Computed values

* TiN(001)/a-ZrO2/TiN(001) stack with 5.2 extra O atoms per nm², Zr atom (bonded to 7 O at 1.99 to 2.79 Å; bonded to the added O; 3.6 Å into the amorphous ZrO2 from the electrode's outer plane) at interstitial O (1.7 Å into the amorphous ZrO2 from the electrode's outer plane) in a stack: LAK ΔSCF on r2SCAN geometries (remark: atoms' shifts narrowly missed their lab check; one small model of the interface; includes a wider rearrangement of the stack; atoms move off their sites; the oxide's binding energies are probably too high) difference of the Zr 3d binding energy from that of gaseous ZrF4 (the solid's counted from the Fermi level, and the gas's from the vacuum level) -9.49 eV